Computed values

α-cristobalite SiO2(101) with 4.9 single silanols per nm², etch step (*O)SiF(CH3)2 + HF(g) → *OH + SiF2(CH3)2(g) (HF breaking the last Si-O back bond), 1.63 nm² cell
functional: r²SCAN+rVV10
remark: this method missed its lab check on barriers
Ea (from the adsorbed state): 1.24 eV
E(TS) − E(separated reactants): 0.52 eV
reverse barrier height measured from the adsorbed product state: 1.08 eV